formula, space group, case, functional, remark, highest zone-center phonon frequency [cm-1]
MgIn3O, Pm-3m, with the lattice vectors of MgY3O, GGA-PBEsol, without LO-TO splitting, 143